compound; system; method; remark; slab energy in excess of the bulk crystal and free H₂O at 0 K, divided by the total area of both surfaces [J/m²]; relative energy (references: bulk monoclinic P21/c and free H₂O, 0 K) [meV per cation]; relative energy (vs. this slab's lowest-energy structure found) [meV per cation]
a free-standing (001) film of 2 cation layers cut from polar orthorhombic (Pca21) HfO2; polar axis c, with 2 H2O taken up on each face per 26 Å² cell; r2SCAN+rVV10; "not checked against measurements; includes the effect of the field from its faces' net charge; it may have no barrier to the lower form; only metastable"; -0.052; 1.9; 110